* Rb4Na2AsP in P-6m2: DFT-PBEsol modulus of rigidity (Hill average) 9.09 GPa, Young's modulus (Voigt–Reuss–Hill average) 22.74 GPa, single-crystal elastic constant C11 30.76 GPa, single-crystal elastic constant C12 11.54 GPa, single-crystal elastic constant C13 9.20 GPa
* TaCs3Se2Po2 in Fmm2: PET-MAD-S 1.6 (machine-learned potential) modulus of rigidity (Hill average) 4.49 GPa, Young's modulus (Voigt–Reuss–Hill average) 12.09 GPa, ν_H 0.344, longitudinal wave velocity of the polycrystalline aggregate 1.900 km s⁻¹, aggregate shear-wave velocity V_S 0.925 km s⁻¹, θ_D from the mean sound velocity 86.58 K
* W2Si3C5 in R3m: PET-OMAD-S (machine-learned potential) modulus of rigidity (Hill average) 92.78 GPa, Young's modulus (Voigt–Reuss–Hill average) 245.2 GPa, single-crystal elastic constant C11 367.9 GPa, single-crystal elastic constant C12 142.0 GPa, single-crystal elastic constant C13 141.8 GPa, single-crystal elastic constant C33 492.3 GPa
* TaNbV3 in Cm: PET-MAD-S 1.6 (machine-learned potential) modulus of rigidity (Hill average) 29.44 GPa, Young's modulus (Voigt–Reuss–Hill average) 82.85 GPa, maximum phonon frequency at Γ (simulation cell) 230.6 cm⁻¹, E_mix (ref. TaNb4 and TaV4, both I4/m) 26.97 meV/atom, ν_H 0.407, longitudinal wave velocity of the polycrystalline aggregate 4.536 km s⁻¹
* Ga2Al4P5As in P3m1: GFN1-xTB (tight binding) modulus of rigidity (Hill average) 35.57 GPa, Young's modulus (Voigt–Reuss–Hill average) 90.09 GPa, single-crystal elastic constant C11 118.5 GPa, single-crystal elastic constant C12 41.63 GPa, single-crystal elastic constant C13 33.09 GPa, single-crystal elastic constant C33 125.7 GPa
* niobium osmium phosphide (NbOsP) in F-43m: GAM modulus of rigidity (Hill average) 74.91 GPa, Young's modulus (Voigt–Reuss–Hill average) 201.3 GPa, single-crystal elastic constant C11 279.6 GPa, single-crystal elastic constant C12 182.2 GPa, single-crystal elastic constant C44 100.0 GPa, ν_H 0.344
* InGa2P2As in I-4m2: PET-MAD-S 1.6 (machine-learned potential) modulus of rigidity (Hill average) 38.85 GPa, Young's modulus (Voigt–Reuss–Hill average) 97.73 GPa, single-crystal elastic constant C11 126.0 GPa, single-crystal elastic constant C12 24.56 GPa, single-crystal elastic constant C13 50.18 GPa, single-crystal elastic constant C33 103.7 GPa
* Ca2ZnNAs in P21/m: PET-OMat-S (machine-learned potential) modulus of rigidity (Hill average) 36.55 GPa, Young's modulus (Voigt–Reuss–Hill average) 90.61 GPa, ν_H 0.240, longitudinal wave velocity of the polycrystalline aggregate 5.239 km s⁻¹, aggregate shear-wave velocity V_S 3.066 km s⁻¹, θ_D from the mean sound velocity 372.7 K
* MgPb3Se2Te2 in R3m: PET-MAD-S 1.6 (machine-learned potential) modulus of rigidity (Hill average) 20.65 GPa, Young's modulus (Voigt–Reuss–Hill average) 53.43 GPa, single-crystal elastic constant C11 67.70 GPa, single-crystal elastic constant C12 30.04 GPa, single-crystal elastic constant C13 32.75 GPa, single-crystal elastic constant C33 62.02 GPa
* ordered Mg0.5Zn0.5Se in R3m: MACE-MPA-0 (machine-learned potential) modulus of rigidity (Hill average) 20.79 GPa, Young's modulus (Voigt–Reuss–Hill average) 54.88 GPa, single-crystal elastic constant C11 84.88 GPa, single-crystal elastic constant C12 37.37 GPa, single-crystal elastic constant C13 30.26 GPa, single-crystal elastic constant C33 92.24 GPa
* InZnCsBr5Cl in P1: DFT-PBEsol modulus of rigidity (Hill average) 6.06 GPa, Young's modulus (Voigt–Reuss–Hill average) 16.09 GPa, maximum phonon frequency at Γ (simulation cell) 237.5 cm⁻¹, E_mix (ref. CsZnInCl6 and CsZnInBr6, both P312) -0.087 meV/atom, ν_H 0.329, longitudinal wave velocity of the polycrystalline aggregate 2.465 km s⁻¹
* Cu2Au2ZrScMg2 in P-4m2: PET-OMat-S (machine-learned potential) modulus of rigidity (Hill average) 30.44 GPa, Young's modulus (Voigt–Reuss–Hill average) 82.68 GPa, single-crystal elastic constant C11 151.2 GPa, single-crystal elastic constant C12 52.85 GPa, single-crystal elastic constant C13 86.53 GPa, single-crystal elastic constant C33 118.2 GPa
* K-Na-Bi compound KNa2Bi in Fm-3m, cell parameters taken from KNa2Sb: PBEsol+D3(BJ) modulus of rigidity (Hill average) 19.49 GPa, Young's modulus (Voigt–Reuss–Hill average) 46.80 GPa, single-crystal elastic constant C11 42.64 GPa, single-crystal elastic constant C12 17.79 GPa, single-crystal elastic constant C44 26.35 GPa
* Zr2TiAu in P4/mmm: PET-OMat-S (machine-learned potential) modulus of rigidity (Hill average) 46.71 GPa, Young's modulus (Voigt–Reuss–Hill average) 122.5 GPa, single-crystal elastic constant C11 170.5 GPa, single-crystal elastic constant C12 54.75 GPa, single-crystal elastic constant C13 95.25 GPa, single-crystal elastic constant C33 141.5 GPa
* K3HF2 in P-3m1: DFT (LDA) modulus of rigidity (Hill average) 17.78 GPa, Young's modulus (Voigt–Reuss–Hill average) 45.08 GPa, single-crystal elastic constant C11 55.26 GPa, single-crystal elastic constant C12 18.07 GPa, single-crystal elastic constant C13 23.96 GPa
* CdZnOS in Cc: MACE-MPA-0+D3(BJ) (machine-learned potential) modulus of rigidity (Hill average) 22.81 GPa, Young's modulus (Voigt–Reuss–Hill average) 62.99 GPa, maximum phonon frequency at Γ (simulation cell) 455.4 cm⁻¹, E_mix (ref. Cd2OS and Zn2OS, both I-42d) -9.419 meV/atom, ν_H 0.381, longitudinal wave velocity of the polycrystalline aggregate 4.709 km s⁻¹
* Sc-Ti-Cu compound ScTi4Cu in P4/mmm: PET-MAD-S 1.6 (machine-learned potential) (remark: doubtful: it relaxed to a cell whose proportions differ from the given one's by over 8%) modulus of rigidity (Hill average) 35.40 GPa, Young's modulus (Voigt–Reuss–Hill average) 93.80 GPa, single-crystal elastic constant C11 150.0 GPa, single-crystal elastic constant C12 44.02 GPa, single-crystal elastic constant C13 80.35 GPa, single-crystal elastic constant C33 98.28 GPa
* strontium silver bromide (SrAgBr6) in P-1: PET-OMAD-S (machine-learned potential) modulus of rigidity (Hill average) 5.59 GPa, Young's modulus (Voigt–Reuss–Hill average) 14.44 GPa, ν_H 0.291, longitudinal wave velocity of the polycrystalline aggregate 2.152 km s⁻¹, aggregate shear-wave velocity V_S 1.168 km s⁻¹, θ_D from the mean sound velocity 119.5 K
* Li2NaH3I2ClBr3 in P1: PET-OMat-S+D3(BJ) (machine-learned potential) modulus of rigidity (Hill average) 3.91 GPa, Young's modulus (Voigt–Reuss–Hill average) 10.50 GPa, maximum phonon frequency at Γ (simulation cell) 2490 cm⁻¹, ν_H 0.343, longitudinal wave velocity of the polycrystalline aggregate 2.323 km s⁻¹, aggregate shear-wave velocity V_S 1.135 km s⁻¹
* Ca-Li-Pb compound CaLiPb in I4/mmm: PET-OMAD-S (machine-learned potential) modulus of rigidity (Hill average) 13.99 GPa, Young's modulus (Voigt–Reuss–Hill average) 36.21 GPa, single-crystal elastic constant C11 47.40 GPa, single-crystal elastic constant C12 19.72 GPa, single-crystal elastic constant C13 22.31 GPa, single-crystal elastic constant C33 40.28 GPa
* Ti-Ag-Ga compound Ti6AgGa in P-6m2: DFT-PBEsol modulus of rigidity (Hill average) 43.99 GPa, Young's modulus (Voigt–Reuss–Hill average) 118.2 GPa, single-crystal elastic constant C11 185.1 GPa, single-crystal elastic constant C12 114.6 GPa, single-crystal elastic constant C13 79.27 GPa, single-crystal elastic constant C33 221.6 GPa
* potassium thorium bromide (K2ThBr6) in P-31m: rVV10 modulus of rigidity (Hill average) 3.65 GPa, Young's modulus (Voigt–Reuss–Hill average) 9.79 GPa, single-crystal elastic constant C11 20.09 GPa, single-crystal elastic constant C12 9.18 GPa, single-crystal elastic constant C13 5.03 GPa, single-crystal elastic constant C33 15.35 GPa
* Zn3STe2 in P3m1: Stillinger-Weber (force field) modulus of rigidity (Hill average) 31.97 GPa, Young's modulus (Voigt–Reuss–Hill average) 84.97 GPa, single-crystal elastic constant C11 147.6 GPa, single-crystal elastic constant C12 72.36 GPa, single-crystal elastic constant C13 51.71 GPa, single-crystal elastic constant C33 112.0 GPa
* Mg-Ru-Cu-Sn compound MgRuCuSn in F-43m: PET-OMat-S (machine-learned potential) modulus of rigidity (Hill average) 25.88 GPa, Young's modulus (Voigt–Reuss–Hill average) 72.33 GPa, single-crystal elastic constant C11 122.2 GPa, single-crystal elastic constant C12 115.3 GPa, single-crystal elastic constant C44 70.42 GPa, ν_H 0.398
* ordered Ba0.5Ca0.5S2 in P2/c: MACE-MPA-0 (machine-learned potential) modulus of rigidity (Hill average) 11.77 GPa, Young's modulus (Voigt–Reuss–Hill average) 31.98 GPa, maximum phonon frequency at Γ (simulation cell) 465.3 cm⁻¹, ν_H 0.359, longitudinal wave velocity of the polycrystalline aggregate 4.128 km s⁻¹, aggregate shear-wave velocity V_S 1.939 km s⁻¹
* CdHgZn2TeSe3 in Cm: MACE-MPA-0+D3(BJ) (machine-learned potential) modulus of rigidity (Hill average) 14.67 GPa, Young's modulus (Voigt–Reuss–Hill average) 40.10 GPa, maximum phonon frequency at Γ (simulation cell) 194.6 cm⁻¹, E_mix (ref. CdHgZn2Se4 and CdHgZn2Te4, both P-42m) 15.97 meV/atom, ν_H 0.367, longitudinal wave velocity of the polycrystalline aggregate 3.368 km s⁻¹
* lithium barium arsenide (LiBaAs) in P6_3/mmc: PET-OMat-S (machine-learned potential) modulus of rigidity (Hill average) 26.44 GPa, Young's modulus (Voigt–Reuss–Hill average) 63.60 GPa, single-crystal elastic constant C11 74.98 GPa, single-crystal elastic constant C12 16.61 GPa, single-crystal elastic constant C13 21.46 GPa, single-crystal elastic constant C33 54.12 GPa
* KNaZnTe2 in I-4m2: PET-OMat-S (machine-learned potential) modulus of rigidity (Hill average) 5.24 GPa, Young's modulus (Voigt–Reuss–Hill average) 14.35 GPa, single-crystal elastic constant C11 37.09 GPa, single-crystal elastic constant C12 11.93 GPa, single-crystal elastic constant C13 8.70 GPa, single-crystal elastic constant C33 31.65 GPa
* mercury gallium tin arsenide (HgGa2SnAs4) in I-42m: PET-MAD-S 1.6 (machine-learned potential) modulus of rigidity (Hill average) 30.51 GPa, Young's modulus (Voigt–Reuss–Hill average) 78.08 GPa, single-crystal elastic constant C11 84.69 GPa, single-crystal elastic constant C12 45.04 GPa, single-crystal elastic constant C13 46.14 GPa, single-crystal elastic constant C33 86.97 GPa
* YNbAl4 in F-43m: DFT-PBEsol modulus of rigidity (Hill average) 80.55 GPa, Young's modulus (Voigt–Reuss–Hill average) 194.9 GPa, single-crystal elastic constant C11 226.0 GPa, single-crystal elastic constant C12 54.85 GPa, single-crystal elastic constant C44 77.38 GPa, ν_H 0.210
* cadmium zinc oxide (Cd3Zn4O7) in R3m: SevenNet-l3i5 (machine-learned potential) modulus of rigidity (Hill average) 25.54 GPa, Young's modulus (Voigt–Reuss–Hill average) 71.27 GPa, single-crystal elastic constant C11 150.8 GPa, single-crystal elastic constant C12 86.30 GPa, single-crystal elastic constant C13 87.28 GPa, single-crystal elastic constant C33 208.6 GPa
* titanium tantalum carbide (Ti7TaC4) in R3m: GFN1-xTB (tight binding) modulus of rigidity (Hill average) 96.32 GPa, Young's modulus (Voigt–Reuss–Hill average) 249.8 GPa, single-crystal elastic constant C11 332.7 GPa, single-crystal elastic constant C12 144.9 GPa, single-crystal elastic constant C13 132.4 GPa, single-crystal elastic constant C33 361.0 GPa